With ωB97M-V/SMD//B3LYP-D4, we obtain for the intermediate in the aqueous cleavage of the Si-O bond of Si(CH3)(OH)2-OSiH3 (a cluster model of a low-k organosilicate) by HF2⁻ (2 further explicit waters, etchant at 1 mol/L, associative path; at this point: adduct) a Wiberg bond index of the Si–O bond to the leaving group of 0.67, a partial charge on the central Si from IAO population analysis of 1.81 e, an IAO atomic charge on the departing O atom of -1.02 e and a Wiberg bond order of the new Si–F bond of 0.43.